First-principles data

SiO₂ on the polar planes of SiC (4H polytype, model 3), C atom (bonded to 4 Si at 1.86 to 1.90 Å; 0.7 Å into the 4H-SiC from the interface at the C face (000-1) of 4H-SiC) in a stack by HSE06 hybrid DFT (remark: one small model of the interface) → ground-state IAO charge of C -1.10 e